HSE06 ΔSCF run on ZrO2 on Al2O3 (both amorphous), Al atom (bonded to 3 O at 1.79 to 1.94 Å; 1.6 Å from the defect's centre; 4.1 Å into the amorphous Al2O3 from the interface) at an O vacancy (charge 0; 3.0 Å into the amorphous Al2O3 from the interface) in a stack (remark: atoms' shifts narrowly missed their lab check; one small model of the interface; the frozen core made Al's shifts 12% off in test molecules) finished: core-level Al 2p binding-energy shift (relative to the same atom without the defect) = -1.17 eV
HSE06 ΔSCF on r2SCAN geometries run on 2H-aluminium nitride, yttrium–nitrogen defect pair (Y_Al–N_i), charge -1, atom: Al with 5 N at 1.86 to 1.94 Å, 1.9 Å from the defect (remark: such values missed their lab check, which had only other elements) finished: core-level Al 2p binding-energy shift (relative to the perfect crystal) = -0.93 eV
r2SCAN ΔSCF run on alpha-Al2O3 in R-3c, La on Al's site next to Si on Al's site, charge -1, atom: Al with 6 O at 2.00 to 2.04 Å and 1 Si at 2.30 Å, 2.3 Å from the defect (remark: such values missed their lab check, which had only other elements) finished: core-level Al 2p binding-energy shift (relative to the perfect crystal) = -0.94 eV, initial-state part of the Al 2p shift (relative to the perfect crystal) = -0.54 eV, final-state (screening) part of the Al 2p shift (relative to the perfect crystal) = -0.40 eV
PBEsol ΔSCF on HSE06 geometries run on Al2O3 on (0001) GaN, Al atom (bonded to 4 O at 1.76 to 1.84 Å; 3.2 Å from the defect's centre; 4.8 Å into the amorphous Al2O3 from the interface at the Ga face (0001) of GaN) at interstitial H (charge +1; 2.6 Å into the amorphous Al2O3 from the interface at the Ga face (0001) of GaN) in a stack (remark: atoms' shifts narrowly missed their lab check; one small model of the interface; the glass has partly ordered; the frozen core made Al's shifts 12% off in test molecules) finished: core-level Al 2p binding-energy shift (relative to the same atom without the defect) = 0.29 eV, initial-state part of the Al 2p shift (relative to the same atom without the defect) = 0.30 eV, final-state (screening) part of the Al 2p shift (relative to the same atom without the defect) = -0.01 eV
r2SCAN ΔSCF on HSE06 geometries run on Al0.25Ga0.75N/Si3N4 heterostructure formed on the polar surfaces of Al0.25Ga0.75N, Al atom (bonded to 4 N at 1.89 to 1.91 Å; 3.3 Å from the defect's centre; 3.3 Å into the Al0.25Ga0.75N from the interface at the metal face (0001) of Al0.25Ga0.75N) at interstitial H (charge +1; 1.4 Å into the Al0.25Ga0.75N from the interface at the metal face (0001) of Al0.25Ga0.75N) in a stack (remark: atoms' shifts narrowly missed their lab check; one small model of the interface; the frozen core made Al's shifts 12% off in test molecules) finished: core-level Al 2p binding-energy shift (relative to the mean line inside the Al0.25Ga0.75N without the defect) = 0.35 eV
HSE06 ΔSCF run on amorphous Al2O3 film on bixbyite-phase In2O3(001), Al atom (bonded to 4 O at 1.73 to 1.85 Å; 1.9 Å from the defect's centre; 0.9 Å into the amorphous Al2O3 from the interface) at an O vacancy (charge +2; 0.1 Å into the amorphous Al2O3 from the interface) in a stack (remark: atoms' shifts narrowly missed their lab check; one small model of the interface; includes a wider rearrangement of the stack; the frozen core made Al's shifts 12% off in test molecules) finished: core-level Al 2p binding-energy shift (relative to the same atom without the defect) = 0.86 eV
PBEsol ΔSCF on HSE06 geometries run on amorphous Al2O3 on amorphous InGa3Zn2O8, Al atom (bonded to 5 O at 1.80 to 1.99 Å; 3.2 Å from the defect's centre; 0.1 Å into the amorphous InGa3Zn2O8 from the interface) at an O vacancy with added S (charge +2; 1.4 Å into the amorphous InGa3Zn2O8 from the interface) in a stack (remark: atoms' shifts narrowly missed their lab check; one small model of the interface; includes a wider rearrangement of the stack; an unsure alignment; atoms move off their sites; the frozen core made Al's shifts 12% off in test molecules; includes this model's interface dipole) finished: core-level Al 2p binding-energy shift (relative to the mean line inside the amorphous Al2O3 without the defect) = 0.53 eV, initial-state part of the Al 2p shift (relative to the mean line inside the amorphous Al2O3 without the defect) = 0.83 eV, final-state (screening) part of the Al 2p shift (relative to the mean line inside the amorphous Al2O3 without the defect) = -0.30 eV
PBEsol ΔSCF on HSE06 geometries run on Al2O3 on (0001) Al0.25Ga0.75N, Al atom (bonded to 5 O at 1.81 to 1.98 Å and 1 F at 2.10 Å; bonded to the added F; 1.8 Å into the amorphous Al2O3 from the interface at the Ga face (0001) of Al0.25Ga0.75N) at an O vacancy with added F (charge +1; 0.8 Å into the amorphous Al2O3 from the interface at the Ga face (0001) of Al0.25Ga0.75N) in a stack (remark: atoms' shifts narrowly missed their lab check; one small model of the interface; the glass has partly ordered; the frozen core made Al's shifts 12% off in test molecules) finished: core-level Al 2p binding-energy shift (relative to the same atom without the defect) = 0.85 eV, initial-state part of the Al 2p shift (relative to the same atom without the defect) = 0.79 eV, final-state (screening) part of the Al 2p shift (relative to the same atom without the defect) = 0.06 eV